DFT-PBEsol run on Sr2TaN3 (C2/c), (001) surface, 6.2 Å film finished: electron affinity = 2.35 eV
MS-PBEl run on Sn₃S₄Se₂ (R3), free-standing 2D crystal, 3-layer-thick film (remark: doubtful) finished: electron affinity = 4.80 eV